Formula, Space group, System, Functional, Remark, Lowest ω_opt(Γ) (< 0 if imaginary) [cm⁻¹]
wurtzite cadmium(II) telluride, "P6_3mc, No. 186", -, GGA-PBEsol, -, 26.89
ZrSSe, "P3m1, No. 156", -, optB88-vdW, -, 111.0
InBNP, P-6m2, -, rev-vdW-DF2, -, -390.7
Mg2CdWO6, "Imm2, No. 44", -, SevenNet-0 (machine-learned potential), -, -76.98
RuNiSi, F-43m, -, PET-OMat-S (machine-learned potential), -, 214.8
Cu2NF, "P-4m2, No. 115", -, PET-MAD-S 1.6 (machine-learned potential), -, 45.29
CoMoSi2, "P4/mmm, No. 123", -, GGA-PBE, -, 73.44
PbTiO2Te, "P4/mmm, No. 123", -, MACE-MPA-0 (machine-learned potential), -, -465.1
Y2MnFeO6, P-6m2, -, PET-OMat-S (machine-learned potential), not the ground state, 79.32
cobalt difluoride, "P4_2/mnm, No. 136", cell parameters taken from MnF2, MACE-MPA-0 (machine-learned potential), -, 124.6
InSnTe2, "P4/mmm, No. 123", "(001) biaxial strain, ε_∥ = +1%, ε_⊥ = 0", DFT-LDA, -, 32.60
LiBiO3, R-3, on the lattice of LiNbO3, vdW-DF-cx, -, 93.00
TiPtSi4, "R-3m, No. 166", -, PET-OMat-S (machine-learned potential), -, 76.18
ordered Sn0.25Ge0.125Si0.625, "Pm, No. 6", -, DFT-LDA, -, 30.30
diamond (carbon), -, ε_biax = +3% in the (110) plane, AIREBO (force field), -, 1433
MoSeTe, "P-6m2, No. 187", ε_biax = -3% in the (0001) plane, DFT-LDA, -, 31.29